First-principles data

Formula, Space group, System, Functional, Remark, Result, experiment
alpha-Sn, Fd-3m, "Nb substituting for Sn, 12.5% Nb", PBEsol, -, density of states within about 0.4 eV of the Fermi energy 0.584 states/eV per atom, -
trigonal Eu2H3Cl, P-3m1, "neutral Eu-site vacancy, 24-atom cell", r²SCAN, -, total spin moment m_s of the cell 47 Bohr magnetons; largest on-site spin moment 6.600 Bohr magnetons, -
Al3PAs2, Pm, "C substituting for P (site 1 of 2), 1 in 8", r2SCAN+D3(BJ)+SOC, -, substitution energy 2.55 eV, -
monoclinic Ba4Zn2BiSb3, Cm, -, HSE06, -, formation energy -0.96 eV per atom, -
trigonal Hf6CN2, P-31m, -, PBEsol, -, bulk modulus B_0 171 GPa, -
wurtzite zinc selenide, P63mc, "substitutional Si impurity at the Se site, 1 in 18", PBEsol, doubtful, total spin moment m_s of the cell 0.250 Bohr magnetons; largest on-site spin moment 0.054 Bohr magnetons, -
orthorhombic ScZnVO4, Imma, "substitutional N impurity at the O site (next to 2 Sc, 1 V and 1 Zn), 1 in 16", PBEsol, -, density of states within about 0.4 eV of the Fermi energy 0.329 states/eV per atom; near-E_F spin polarization 77.59 %; total spin moment m_s of the cell 6.871 Bohr magnetons; largest on-site spin moment 1.524 Bohr magnetons, -
RhAsS, P213, "(001) surface, 5.8 Å film", HSE06, -, conduction band minimum below the vacuum level 4.44 eV, -
orthorhombic Co3NiCu3(010) surface, Imm2, 8.7 Å film, r²SCAN, -, net spin moment 0.91 μ_B/atom, -
In3Ga3STe5, -, "neutral Te-on-S antisite in a sheet, 60-atom cell", r2SCAN-L, doubtful, ionization potential (IP) 5.27 eV, -
Fe2Ni3, C2/m, -, HSE06, -, net spin moment 1.75 μ_B/atom, "Fe0.4Ni0.6 (alloy, Fm-3m): saturation moment per atom 1.45 μB"
hexagonal LaNi6Si4, P-6m2, "substitutional In impurity at the Si site (9-fold site), 1 in 12", r2SCAN+rVV10, -, substitution energy 1.86 eV, -